Calculated properties

1. Zn2OS (I-42d): DFT-r2SCAN mean atomic volume 15 Å³ per atom
2. orthorhombic Ca2MoCu (Pmma, #51): DFT-r2SCAN mean atomic volume 25 Å³ per atom